Simulation summary

According to r2SCAN, rhombohedral Li4PmDy3Se8 (#166) has an electron density of states mass of 0.95 m_e, an effective density of conduction states at 300 K of 2.3e+19 per cm³, a distance to the next conduction band of 0.00 eV, a hole mass of 0.77 m_e, a hole density of states mass of 2.1 m_e and an effective density of valence states at 300 K of 7.4e+19 per cm³.